Simulation summary

MACE-MPA-0+D3(BJ) (machine-learned potential) predicts that a neutral P vacancy defect (site 1 of 4) in Al₅P₄As [R3m, No. 160] (supercell size: 30 atoms, reference: pure elements) has a defect formation enthalpy ΔHf of 3.65 eV.

PBE predicts that neutral Ga on the Al site (site 2 of 2) in InGa₂Al₅N₈ [P4̄2m, No. 111] (supercell size: 32 atoms, reference: pure elements) has a defect formation enthalpy ΔHf of 1.88 eV.

PBE gives a neutral Ge vacancy defect (site 1 of 6) in SnSi₅Ge₆ [P3m1, No. 156] (supercell size: 36 atoms, reference: pure elements) (remark: doubtful: it includes the strain energy of another functional's geometry) a defect formation enthalpy ΔHf of 2.18 eV.

r2SCAN+D3(BJ) gives a neutral Se-on-Mo antisite in WMoSe4 [Pmmn] (24-atom cell, from the pure elements) a defect formation enthalpy ΔHf of 5.57 eV.

PET-OMat-S (machine-learned potential) predicts that neutral C at an interstitial site in C16 Zr₂Ni (supercell size: 24 atoms, chemical potential limit: Ni-rich) has a defect formation enthalpy ΔHf of 0.13 eV.

r2SCAN predicts that a neutral Zn vacancy defect in MgZnO₂ [P4/mmm, No. 123] (supercell size: 32 atoms, reference: pure elements) has a defect formation enthalpy ΔHf of 4.31 eV.

PBEsol predicts that a neutral Ge vacancy defect (site 1 of 5) in Sn₂Ge₅Si [R3m, No. 160] (supercell size: 32 atoms, reference: pure elements) has a defect formation enthalpy ΔHf of -0.06 eV.

SevenNet-0 (machine-learned potential) predicts that a neutral Ba vacancy defect in Ba₂ZrTiO₆ [Fm3̄m, No. 225] (supercell size: 30 atoms, reference: pure elements) has a defect formation enthalpy ΔHf of 8.19 eV.

PBEsol gives a neutral C vacancy defect (next to 6 Zr) in Zr₃TiC₄ [Pm3̄m, No. 221] (supercell size: 32 atoms, reference: pure elements) a defect formation enthalpy ΔHf of 1.18 eV.

r2SCAN gives neutral H at an interstitial site in A15 Nb₃Pb (supercell size: 32 atoms, chemical potential limit: Pb-rich) a defect formation enthalpy ΔHf of -0.24 eV.

r2SCAN predicts that a neutral Sb vacancy in GaSb [I-4m2] (32-atom cell, Ga-rich) has a defect formation enthalpy ΔHf of 1.19 eV.

PET-OMat-S (machine-learned potential) gives a neutral Ga vacancy defect (site 1 of 3) in Ga₃Al₂As₄Sb [R3m, No. 160] (supercell size: 30 atoms, reference: pure elements) a defect formation enthalpy ΔHf of 1.56 eV.

PBE predicts that a neutral Si self-interstitial in α-ThSi2-type lanthanum disilicide [I4₁/amd, No. 141] (supercell size: 30 atoms, chemical potential limit: La-rich) (remark: doubtful: it includes the strain energy of another functional's geometry) has a defect formation enthalpy ΔHf of 4.06 eV.

PBEsol predicts that a neutral Ge vacancy defect in GeSiO₄ [Cmmm, No. 65] (supercell size: 24 atoms, reference: pure elements) (remark: doubtful: it includes the strain energy of another functional's geometry) has a defect formation enthalpy ΔHf of 10.17 eV.

PET-OMat-S (machine-learned potential) predicts that a neutral In vacancy (site 1 of 2) in In2GaSb3 [P3m1] (24-atom cell, from the pure elements) has a defect formation enthalpy ΔHf of 2.04 eV.

LAK predicts that a neutral Ge self-interstitial in Sn₂GeSiO₈ [C2, No. 5] (supercell size: 24 atoms, reference: pure elements) (remark: doubtful: it includes the strain energy of another functional's geometry) has a defect formation enthalpy ΔHf of 1.44 eV.